Simulation summary

formula, method, ideal work of separation (W_sep) [J/m^2], shortest interatomic distance across the interface [Å], Φ(film) − Φ(substrate) [eV]
Nb(110) with a CoB(210) overlayer, r²SCAN+rVV10, 4.94, 2.16, 0.66